{"formula": "Li5AlO4", "sg": "Pmmn", "xc": "r2SCAN", "Li RMS displacement per axis at 0 K [Å]": 0.080, "Al RMS displacement per axis at 0 K [Å]": 0.044, "O RMS displacement per axis at 0 K [Å]": 0.056}